Simulation summary

r²SCAN+rVV10 run on H-terminated Ge(001)-(2×1) except at the reaction site, reaction B2H6(g) → BH3* + BH3(g) (dissociative adsorption; one BH3 stays on the B atom) at the two atoms of one dimer (bare Ge and bare B), 2.56 nm² cell finished: new B-B bond length in the product = 1.86 Å